a single gas-phase pair of neutral Lu and Ir atoms (lowest electronic state found) was studied in scalar-relativistic r²SCAN, where its energy of the next electron configuration found above the lowest at 0.45 Å separation equals 0.05 eV, its energy of the next electron configuration found above the lowest at 0.5 Å separation equals 0.25 eV, its energy of the next electron configuration found above the lowest at 0.6 Å separation equals 0.11 eV, its energy of the next electron configuration found above the lowest at 0.7 Å separation equals 0.17 eV, its energy of the next electron configuration found above the lowest at 0.8 Å separation equals 0.17 eV and its energy of the next electron configuration found above the lowest at 0.9 Å separation equals 0.06 eV.

Within transition-state theory on ωB97M(2)//PBE0-D3(BJ), the gas-phase reaction ZnCl(NEtMe) → ZnCl(NHMe) + C2H4 (remark: not checked against measurements) is found to have a log10(k∞/s⁻¹) at 200 °C of -17.5, a log10(k∞/s⁻¹) at 300 °C of -12.2 and a log10(k∞/s⁻¹) at 400 °C of -8.3.